First-principles data

Compound  Space group  System  Method  Change in the relaxed work of separation per H atom (its segregation energy from the crystal to the new surface, negative if it embrittles) [eV]  Relative change in the relaxed work of separation (from the pure crystal's) [%]
cubic Fe  No. 229  cleavage along a (100) plane decorated with H interstitials, 3.22 H per nm² or 1 per 4 primitive cells of the plane, neutral cell, cut between atomic planes 1.39 Å apart  r2SCAN on rescaled PBEsol geometries  -0.28  -2.9
cubic Ir  No. 225  cleavage along a (111) plane decorated with H interstitials, 5.21 H per nm² or 1 per 3 primitive cells of the plane, neutral cell, cut between atomic planes 2.22 Å apart  r2SCAN  -1.62  -26.8